At the r²SCAN level, Rb2CuRhCl6 [Fm-3m] shows a rms displacement along one axis at 0 K (Rb) of 0.054 Å, a rms displacement along one axis at 0 K (Cu) of 0.057 Å, a rms displacement along one axis at 0 K (Rh) of 0.037 Å and a rms displacement along one axis at 0 K (Cl) of 0.063 Å.

At the r²SCAN level, GdBi2AuO6 [P2/m] (at 600 K) shows a lattice thermal conductivity (a) of 2.5 W/(m K), a lattice thermal conductivity (b) of 3.0 W/(m K) and a lattice thermal conductivity (c) of 3.0 W/(m K).